DFT results

[HSE06] CsRbCaCl4, slab cut parallel to the (100) plane, ~8 Å thick, outermost Ca replaced by Sr: theoretical band gap = 5.70 eV